the gas-phase reaction TaF4(NHtBu) → TaF4 + NHtBu by r²SCAN-D4//PBE0-D3(BJ) (remark: not checked against measurements) => ΔH_diss(298 K) of the bond 370.6 kJ mol⁻¹
a-In–Ga–Zn–O with cation ratio In:Ga:Zn = 4:2:3, Ga atom (bonded to 4 O; 3.45 Å from the defect) at an O vacancy (charge 0; the missing O was bonded to 1 In, 1 Ga and 1 Zn; nearest metals Ga at 1.5 Å, Zn at 1.6 Å, In at 2.1 Å, In at 3.2 Å and In at 3.4 Å) by DFT-r2SCAN (remark: such values missed their lab check; a learned potential made the glass; the sign means little, as η is near 1) => ⁷¹Ga quadrupole coupling constant (C_Q) -9.0 MHz, electric-field-gradient (EFG) asymmetry η 0.95